Calculated properties

[r2SCAN+rVV10] chalcopyrite silver indium telluride, no spin: ΔEf = -0.33 eV/atom [measured: AgInTe2 (I-42d): formation enthalpy -123 kJ/mol]
[r²SCAN] La3Ga3Al2SnO14 (P321): ΔEf = -2.91 eV/atom
[r²SCAN] A15 Mo₃Ge: ΔEf = -0.15 eV/atom [measured: formation enthalpy -21 kJ/mol]
[HSEsol] MgIn16Ge7Te32 (I-4): ΔEf = -0.26 eV/atom